{"formula": "Be2YNbSi2", "sg": "P-3m1", "case": "neutral Be-on-Si antisite, +2% biaxial strain in the (0001) plane of the ordered structure, 24-atom supercell", "xc": "DFT-PBEsol", "density of states N(E) averaged over approximately EF ± 0.4 eV [states/eV per atom]": 0.320}
{"formula": "Nb", "case": "(111) film, thickness ~10 Å, Au replacing the outermost Nb atoms", "xc": "DFT-PBE", "vacuum work function [eV]": 4.6}